DFT results

* MgCd2ZnTe4 (Cm): MS2 directionally averaged hole effective mass (harmonic mean) 0.259 m_e
* Hf₂SnSiO₈ (I-4m2, #119): LAK (remark: doubtful) directionally averaged hole effective mass (harmonic mean) 3.491 m_e